Compound; Space group; Case; Theory; Remark; Result; experiment
La1 Lu1 O3; P63/mmc; -; SevenNet-l3i5 (machine-learned potential); -; mean atomic volume 16 Å³/atom; -
tungstenite (WS2); P63/mmc; Au_{W} center, substitution level 1/8; OFR2; doubtful; total magnetic moment per cell 1 μB; -
Ca1 Zn1; Pm-3m; (110) face, film 20.4 angstroms in thickness; r2SCAN+rVV10; -; calculated E_g 0.0 eV; -
Ba1 Br3 I3 Pb2; P-6; -; DFT-LDA; -; CBM effective mass 0.66 mₑ; -
Au2 Ba1 Ga2 Hf1; P-6m2; -; vdW-DF3-opt1; doubtful: it includes the strain energy of another functional's geometry; formation energy from the elements -0.6 eV/atom; -
In2Ga6As5Sb3; P3m1; Sn substituting for Sb (next to 1 Ga and 3 In), 1 in 9; SG4; -; calculated occupied-unoccupied gap 0.000 eV; -
β-AgAlO2; -; -; r2SCAN0; -; "calculated width of the largest electronic gap close to E_F 3.447 eV; calculated occupied-unoccupied gap 3.447 eV"; band gap 2.95 eV (orthorhombic β)
ZnTa2O6; P42/mnm; (100) surface, 7.1 Å film; HSE; -; electron affinity χ 3.7 eV; -
YTiAu6; Pmm2; -; MS0; -; density of electronic states g(E) within roughly 0.4 eV on either side of the Fermi level 0.454 states/eV per atom; -
Co3 Fe3 Ni1; R3m; -; SevenNet-l3i5 (machine-learned potential); -; lowest optical phonon frequency at Γ (imaginary shown as negative) 64.41 cm⁻¹; -
Al3 Ti2 Zn1; Cmmm; (100) face, film 5.8 angstroms in thickness; GGA-PBEsol; -; vacuum work function 4.2 eV; -
FrAuSe; Cmcm; -; HSE; -; "a-axis length 7.469 Å; unit-cell edge length b 8.877 Å; c lattice constant 7.228 Å; volumetric mass density 6.916 g/cm^3; ⟨d_NN⟩ 2.863 Å; min. internuclear distance 2.434 Å"; -
Co1 Mn2 Ni1; P4/mmm; -; GGA-PBEsol; -; mean atomic volume 12 Å³/atom; -
beta-PbO2; P42/mnm; (110) face, film 3.5 angstroms in thickness; HSEsol; doubtful; vacuum work function 6.8 eV; -
Cd1 Hg1 Te8 Zn6; Cm; neutral Cd_{i} center, 32-atom supercell, referenced to the pure elements; r²SCAN; -; energy of formation 0.8 eV; -
cubic In2Ge2O7; -; Ru_{Ge} center, substitution level 1/8; HSE; -; "calculated width of the largest electronic gap close to E_F 2.079 eV; calculated occupied-unoccupied gap 2.079 eV; total magnetic moment per cell 2 μB"; undoped In2Ge2O7 (C2/m): band gap 4.43 eV
Al1 In2 La6; P-62m; (10-10) face, film 21.9 angstroms in thickness; HSE12s; -; density of electronic states g(E) within roughly 0.2 eV on either side of the Fermi level 1.245 states/eV per atom; -
As1 C2 Hf4 Sb1; P-6m2; -; MVS; -; density of electronic states g(E) within roughly 0.2 eV on either side of the Fermi level 0.464 states/eV per atom; -
ZnAl2O4 spinel; -; Cr_{Al} center, substitution level 1/8; GGA-PBEsol; -; "total magnetic moment per cell 3 μB; largest atomic spin magnetic moment 2.516 μB"; -
Ag1 Ba1 Na1 Se4 Sn1; I-4; (100) face, film 14.8 angstroms in thickness; PBEsol+D3(BJ)+SOC; -; electron affinity χ 4.2 eV; -
Al5 In1 N4 P2; Cm; neutral O_{i} center, 36-atom simulation cell; optB88-vdW; -; density of electronic states g(E) within roughly 0.4 eV on either side of the Fermi level 0.083 states/eV per atom; -
Ga5 P1 Sb4; I-4; -; HSE; -; "calculated width of the largest electronic gap close to E_F 1.158 eV; calculated occupied-unoccupied gap 1.158 eV"; -
Fe1 Mn2 Ni2 Pt1; P4mm; (110) face, film 7.7 angstroms in thickness; EV93; -; net magnetization 2.1 Bohr magnetons per atom; -
Cu1 Pd2 Sc1; -; thin film exposing the (100) face, film thickness ca. 10 Å, Miller indices {110} in the underlying tetragonal lattice, Ag substitution at the outermost Cu positions; HSE; -; vacuum work function 3.8 eV; -